Calculated properties

compound & space group & system & theory & remark & result \\
\hline
Hf(NMe2)4 adsorbed on bare Ru(0001) & - & coverage 0.99 per nm², intact & RPA@PBEsol//r2SCAN+rVV10 & not checked against measurements & adsorbate binding energy E$_{b}$ (more negative = stronger binding) -3.07 eV \\
aqueous conversion of [Ga(C2H2O2S)(H2O)4]⁺ (octahedral, singlet, ligand bound by 1 carboxyl O and 1 thiol S) to [Ga(C2H3O2S)(OH)(H2O)2]⁺ (trigonal bipyramidal, singlet, ligand bound by 1 carboxyl O and 1 thiol S, protonated at carboxyl O) & - & balanced by liquid water; ligand, in any protonation state: thioglycolate & ωB97M-V/SMD//B3LYP-D4 with no outer waters & not checked against measurements & ΔG⦵ at 25 °C 7.8 kJ/mol \\
an isolated pair of neutral He and Se atoms & - & lowest electronic state found, relative to the separate atoms & scalar-relativistic CCSD(T) & not checked against measurements & interatomic potential at 2.2 Å 0.391 eV; interatomic potential at 2.4 Å 0.193 eV; interatomic potential at 2.6 Å 0.090 eV; interatomic potential at 2.8 Å 0.039 eV \\
Ta2Se3 & P21/m & r2SCAN structure, axes b < a < c & LAK & - & constant-mean-free-path ρλ (harmonic mean over the three principal axes) 39.1 ×10⁻¹⁶ Ω m² \\